crystal & space group & system & method & remark & defect formation enthalpy ΔH$_f$ [eV] \\
\hline
Li$_2$TaNbS$_6$ & R3, rhombohedral & point defect Nb$_{Li}$[0] (site 2 of 2), relative to the pure elements, supercell of 30 atoms & optB86b-vdW & doubtful: it includes the strain energy of another functional's geometry & 0.30 \\